Q: What does ωB97M-V//ωB97X-D3(BJ) give for gaseous NiO (name: nickel monoxide) (remark: a ground state's spin is unsure)?
A: The electron affinity E(optimized neutral) − E(optimized anion) is 1.38 eV.

Task: estimate the r2SCAN+rVV10 result for Se-doped wurtzite Zn0.67Mg0.33O (4.17% anion substitution) (stress-free, one quasi-random Zn32Mg16O46Se2 cell, lowest unconstrained path found for polarization reversal in 48 formula units) (remark: not checked against measurements).
Answer: ferroelectric switching barrier 57.7 meV per formula unit

Q: What does finite-field PBEsol give for those unreacted O-H bonds that were held in place (4 per cell) around the step O-SiH3* + H2O → O-SiH2(OH)* + H2 (earlier: SiH3(NiPr2) binds at O-H and loses NiPr2 as HNiPr2) on a-InGaZnO4 terminated by OH at an areal density of 6.9 nm⁻² (1.2 nm² cell) (remark: not checked against measurements; one small patch, and a learned potential made the glass; each bond is taken as a local mode)?
A: The total IR intensity of their stretching modes before the reaction step (electric field normal to the surface) is 107 km/mol.

Task: estimate the DD-PBE0 on HSE06 geometries result for the F_i-Fe_Ga associate in gallium(III) nitride (GaN) (charge -1, spin 5/2, about Cs symmetry, nucleus: Ga with 4 N at 1.91 to 1.95 Å, 3.2 Å from the atom with the most spin, mean of 2 alike).
Answer: CQ(⁶⁹Ga) -7.69 MHz and N↑ − N↓ in the atom's Voronoi cell 0.007 electrons

Q: What does r2SCAN+rVV10 give for a freestanding (201)-oriented antipolar Pbca HfO2 thin film with a thickness of 8 cation layers (indexed on a 10.0 × 5.2 × 5.0 Å cell, with 6 H2O taken up on each face per 74 Å² cell) (remark: not checked against measurements)?
A: The excess energy over the bulk monoclinic (P21/c) polymorph and free H2O molecules at 0 K is 9.1 meV per cation and the energy of the parent bulk crystal relative to the bulk monoclinic (P21/c) phase is 24.0 meV per cation.

Task: estimate the PBEsol ΔSCF on r2SCAN+rVV10 geometries result for a C atom (in a molecule with no bond to the surface; bonded to H and 2 C; one of 5 alike) of intact adsorbed SiPh(OMe)3 on am-SiO2 with a surface concentration of 4.1 Si-CH3 moieties per nm² (coverage 0.69 per nm²) (remark: not checked against measurements; one small patch, and a learned potential made the glass).
Answer: core-level C 1s binding-energy shift (relative to C bonded to H and 2 C in gaseous SiPh(OMe)3, a mean over 5 such atoms) -1.08 eV

Task: estimate the r2SCAN+rVV10 result for a single Cu adatom at a close-packed step of V(110) (remark: this method missed its lab check on metal adatoms).
Answer: adatom binding energy at the foot of the step, relative to the free atom (negative if bound) -4.161 eV

Task: estimate the PBEsol ΔSCF on r2SCAN geometries result for a Zr atom (bonded to 6 O at 2.07 to 2.53 Å and 1 H at 2.31 Å; bonded to the added H; 2.5 Å into the orthorhombic Hf0.5Zr0.5O2 from the electrode's outer plane that the polarization points away from) at interstitial H (1.5 Å into the orthorhombic Hf0.5Zr0.5O2 from the electrode's outer plane that the polarization points away from) in a stack of W(001)/orthorhombic Hf0.5Zr0.5O2/W(001) stack (remark: atoms' shifts narrowly missed their lab check; one small model of the interface; a final state screened by an electron from the metal, up to 1 eV under the poorly screened one; the oxide's binding energies are probably too high).
Answer: Zr 3d chemical shift with respect to ZrF4 vapour (solid's binding energy from the Fermi level, vapour's from the vacuum level) -9.62 eV

Task: estimate the binary-encounter-Bethe (BEB) theory on G0W0 levels//ωB97X-D3(BJ) result for gaseous SiFBr3 (name: tribromofluorosilane) (remark: not checked against measurements).
Answer: position of the maximum in the electron ionisation cross-section 68 eV

Q: What does r2SCAN meta-GGA give for the point defect Hf_Si in trinickel silicide (Ni3Si) (Pm-3m) (rich limits set by the pure elements or spontaneous vacancies, ignoring other compounds) (remark: not checked against measurements)?
A: The solution energy of Hf under Ni-rich conditions, relative to bulk Hf is -1.21 eV and the solution energy of Hf under Si-rich conditions, relative to bulk Hf is 0.53 eV.

Task: estimate the HSE06 hybrid DFT result for a vacant O site near the interface of orthorhombic-phase Hf0.5Zr0.5O2(100) on amorphous Al2O3 (0.8 Å into the orthorhombic Hf0.5Zr0.5O2 from interface 1, at a site bonded to 1 Al + 1 Hf + 1 Zr) (remark: one site in one model).
Answer: net magnetic moment (spin only) in charge state +1 1 μB, shortest Al-Hf distance across the vacancy in charge state +1 3.12 Å and Hirshfeld spin population of the most spin-polarized atom, Zr, charge state +1 0.29 μB

Task: estimate the HSE06 ΔSCF on r2SCAN geometries result for an In atom (with a share of the trapped electrons; neighbours O at 2.05, 2.13 and 2.23 Å; nearest metal Zn at 2.63 Å; 3.57 Å from the defect) at interstitial H (charge -1; as a hydroxyl; nearest metals Zn at 2.5 Å, In at 2.8 Å, Zn at 2.9 Å, Zn at 3.1 Å and In at 3.1 Å) in In-Zn-O in the amorphous phase (In:Zn at. ratio 1:2) (remark: not checked against measurements; a learned potential made the glass; it may ionize in a larger cell; metals trap two of the electrons, and in HSE06 such forms are almost never as stable as charge +1; without the cell's charged background, about 0.2 eV higher per unit of positive charge).
Answer: ΔBE(In 3d) relative to the In mean in the defect-free film -0.72 eV

Q: What does r2SCAN+rVV10 give for one Ag atom adsorbed on the Ir(111) slab with an applied equibiaxial tensile strain of 1.5% (remark: this method missed its lab check on metal adatoms; the program warned about an electronic state)?
A: The ΔE_ads from the free atom (negative = exothermic) is -3.008 eV.

Task: estimate the harmonic transition-state theory on r2SCAN+rVV10//rev-vdW-DF2 result for the reaction Si2H6* → 2 SiH3* on Co/Si-terminated CoSi(100) precovered with 0.6 iPr-dad per nm² (1.56 nm² cell, iPr-dad: 1,4-diisopropyl-1,4-diazabutadiene) (remark: the same calculation in rev-vdW-DF2 missed its lab check on clean surfaces' barriers; the energy of spin polarization is rev-vdW-DF2's; the slab's lower magnetic state isn't used).
Answer: log₁₀(k_−1/s⁻¹), reverse step, per site with θ = 1 for each reacting adsorbate, T = 300 °C -0.4

Task: estimate the r2SCAN+rVV10 result for wurtzite ZnO with Si on 2.08% of the cation sites and compensating vacancies on 2.08% of the cation sites (stress-free, one quasi-random Zn46SiO48 cell, uniform polarization reversal through the layered hexagonal structure) (remark: not checked against measurements).
Answer: ferroelectric switching barrier 99.3 meV per formula unit, ΔE between final and initial polarization states, E_final − E_initial, with dopants kept on their original sites 0.0 meV per formula unit and spontaneous polarization Ps (half the switched charge along c) 85.4 μC/cm2

Task: estimate the ωB97M-V/SMD//B3LYP-D4 result for the aqueous cleavage of the Si-O bond of Si(OSiH3)3-OH (a cluster model of SiO2) by water (helped by NH4⁺) (3 further explicit waters, etchant at 1 mol/L, associative path) (remark: this method missed its lab check).
Answer: maximum Gibbs energy rise from the reactants or any minimum to a later transition state at 25 °C 91.8 kJ/mol, log10 of the Eyring rate constant per bond (s⁻¹) at 25 °C and 1 M etchant -3.3 and per-bond log_10(k_TST/L mol⁻¹ s⁻¹) at 25 °C in the dilute limit -3.3

Task: estimate the HSE06 hybrid DFT result for the point defect Pt_Ga in gallium(III) phosphide (GaP) (in its lowest form at each charge) (remark: the spin is unsure; not checked against measurements).
Answer: relaxation volume (charge state -1, electron reservoir at the VBM) -3.4 Å³, ΔV_rel (q = -1, EF = EC) -0.2 Å³, lowest (most negative or least positive) strain derivative of the formation energy among defect orientations, (001) biaxial tension, charge state -1, Fermi level at the valence band maximum -134 meV/%, (dE_f/dε_∥)_max over orientations, (001) biaxial strain, tension positive, q = -1, EF = E_VBM 99 meV/%, strain derivative of the defect formation energy for uniaxial stress along [110] (tensile strain positive), charge state -1, EF at the VBM, minimum over defect orientations -66 meV/% and formation energy change per unit tensile strain under [110] uniaxial stress, highest value over orientations, q = -1, EF at the valence band maximum 48 meV/%

Task: estimate the ωB97M-V//ωB97X-D3(BJ) result for the gas-phase dissociation NbO(OH)(OiPr)2⁻ → NbO(OiPr)2 + OH⁻ (remark: not checked against measurements).
Answer: dissociation energy at 0 K 3.45 eV

Task: estimate the HSE06 hybrid DFT result for the point defect Tc_Si in silicon (Si) (net spin 1 μB at charge 0 and 0 μB at charge -1) (remark: from an extrapolated curve; such barriers missed their lab check, and real ones can be far lower).
Answer: classical hole capture barrier at charge -1 from the configuration coordinate diagram 0.71 eV

Q: What does r2SCAN meta-GGA give for one F atom captured by the O monovacancy in ruthenium(IV) oxide (RuO2) (P42/mnm) (F next to 3 Ru and 1 O, including the vacancy's formation, F taken from F2 gas, removed O referred to the pure element) (remark: not checked against measurements; run without spin, though r2SCAN would give the crystal moments)?
A: The solution energy E_sol excluding zero-point energy is -0.76 eV and the ZPE-corrected solution energy is -0.72 eV.

Q: What does r2SCAN meta-GGA give for an In atom (bonded to 5 O; 3.38 Å from the defect) at interstitial H (charge -1; as H on metal; nearest metals In at 1.8 Å, In at 1.9 Å, Zn at 2.7 Å, Zn at 3.4 Å and In at 3.4 Å) in amorphous In-Ga-Zn oxide (In:Ga:Zn = 5:1:3) (remark: not checked against measurements; a learned potential made the glass; usually not the lowest form at this charge; includes a lasting rearrangement of the glass; without the cell's charged background, about 0.2 eV higher per unit of positive charge; with the core hole its sign may differ)?
A: The initial-state chemical shift of the In 1s binding energy from its mean in the defect-free film is 0.02 eV and the initial-state In 1s core-level shift (CLS) from the same atom's binding energy in the pristine structure is -0.04 eV.

Q: What does DFT (PBEsol) give for (Mg, W) co-doped anatase TiO2 (1 Mg_Ti + 1 W_Ti in 16 f.u.) (lowest arrangement found, stress-free, space group Pmm2, the ideal anatase cell's axes a ≤ b, single domain at 0 K and fixed strain) (remark: the same calculation in r2SCAN+rVV10 missed its lab check)?
A: The ΔD/(ε0 ΔE) along a between E = ±1 MV/cm is 70.8, the polarization change ΔP along a under an applied field of 1 MV/cm is 6.18 μC/cm2 and the stored energy density at 1 MV/cm along a is 2.96 J/cm³.

Q: What does PBEsol on HSE06 geometries give for the Zn_Ga-Li_Ga associate in β-gallium(III) oxide (C2/m) (charge 0, spin 1/2, on the Ga site with 4 O at a mean 1.84 Å and the Ga site with 4 O at a mean 1.84 Å, about C1 symmetry, nucleus: Ga with 4 O at 1.83 to 1.86 Å, 3.2 Å from the atom with the most spin) (remark: the isotropic part lacks core polarization)?
A: The A_iso(⁶⁹Ga) is -40.3 MHz and the ⁶⁹Ga anisotropic hyperfine parameter b (A∥ = a + 2b) is 0.89 MHz.

Q: What does r2SCAN ΔSCF give for the Ti_Hf-La_Hf associate in hafnon (hafnium orthosilicate) (charge -1, atom: O with 1 Si at 1.62 Å, 1 Ti at 2.03 Å and 1 La at 2.34 Å, 2.0 Å from the defect) (remark: such values missed their lab check)?
A: The O 1s core-level shift relative to the perfect crystal is -0.71 eV, the initial-state term of ΔEB(O 1s) (defective minus perfect crystal) is -0.47 eV and the final-state relaxation contribution to the O 1s BE shift from the perfect-lattice value is -0.24 eV.

Q: What does HSE06-D3(BJ)//r2SCAN+rVV10 give for the etch step (*N)2Si(OH)2 + H3PO4(g) → (*N)Si(OH)2(OPO(OH)2)···*NH (H3PO4 adding across the Si-N back bond; once the site has reacted with 1 H2O; the site also has a dative bond to *NH2) on β-phase Si3N4(0001) with mixed surface termination, 6.0 NH2 plus 6.0 NH per nm² (1.50 nm² cell) (remark: not checked against measurements; other bonds change too)?
A: The minimum ΔE_rxn over the sites sampled (separated reactants → product) is -1.95 eV.

Task: estimate the r2SCAN on r2SCAN+rVV10 geometries result for a free-standing (10-11) film of 6 cation layers cut from hexagonal (P-3m1) La2O3 (indexed on a 3.9 × 3.9 × 6.1 Å cell, 2×1 cell, with 5 H2O taken up on each face per 55 Å² cell) (remark: not checked against measurements; sensitive to the arrangement of H).
Answer: unsigned vacuum potential jump ΔV_vac between opposite faces 0.01 eV

Q: What does ωB97M-V/SMD//B3LYP-D4 give for the third transition state in the aqueous cleavage of the Si-As bond of SiH2(OH)-AsH2 (a cluster model of arsenic-doped silicon) by acid hydrolysis with H3O⁺ (3 further explicit waters, etchant at 1 mol/L, associative path; at this point: Si-As breaks and H transfer) (remark: the vibrations don't confirm a saddle)?
A: The Si(central)–As(leaving) Wiberg index is 0.56, the IAO atomic charge at the Si centre is 1.18 e and the net atomic charge of the leaving As from IAO population analysis is 0.35 e.

Task: estimate the HSE06 hybrid DFT result for N on O's site near the interface of amorphous Al2O3 on amorphous InGa3Zn2O8 (2.5 Å into the amorphous InGa3Zn2O8 from interface 1, at a site bonded to 2 Ga + 2 Zn) (remark: one site in one model; a metastable level; the glass itself may hold the carrier; includes a wider rearrangement of the stack; this method missed its lab check).
Answer: (+1/0) charge transition level above the VBM of amorphous InGa3Zn2O8 2.01 eV, energy from the +1/0 transition level up to the amorphous InGa3Zn2O8 CBM 0.85 eV, (+1/0) charge transition level above the VBM of amorphous Al2O3 1.76 eV and energy from the +1/0 transition level up to the amorphous Al2O3 CBM 3.68 eV

Task: estimate the r2SCAN meta-GGA result for an O vacancy with extra NH, near the a-SiO2/a-InGaZnO4 interface (6.4 Å into the amorphous InGaZnO4 from interface 1) (remark: one site in one model; the glass itself may hold the carrier; the passivant doesn't stay bonded at the defect; a nearby site is lower; a lower state of another sort isn't counted; includes a wider rearrangement of the stack; an unsure charge correction; the same calculation in HSE06 missed its lab check).
Answer: (+6/+3) charge transition level above the VBM of amorphous InGaZnO4 0.52 eV

Q: What does r2SCAN meta-GGA give for vacancy-assisted silver migration in niobium disilicide (NbSi2) (P6222) (on Si's site, paired with a vacancy of Si) (remark: not checked against measurements; activation energies built on it missed their lab check)?
A: The activation energy for migration in the [001] direction is 1.01 eV, the upper-bound activation energy for migration in three dimensions is 1.24 eV and the highest saddle-point energy for solute jumps, relative to the most stable solute–vacancy pair is 0.51 eV.

Task: estimate the r2SCAN+rVV10 result for the reaction Cu* + 2 Cl* + H2O(g) → Cu vacancy + CuCl(OH)(g) + HCl(g) at a top Cu atom (originally bonded to 4 Cl) on CuCl2(001) surface (1.67 nm² cell) (remark: this method missed its lab check on which materials etch; a lower magnetic state may exist).
Answer: ΔE_rxn per atom removed (overall reaction) 4.32 eV

Task: estimate the DFT-LDA result for layered hexagonal phase of AlN containing zinc at 4.17% and tin at 4.17% of the cation sites, constrained to stay flat (stress-free, one quasi-random Al44Zn2Sn2N48 cell) (remark: not checked against measurements).
Answer: energy difference from the wurtzite phase, E − E_wurtzite 214.9 meV per formula unit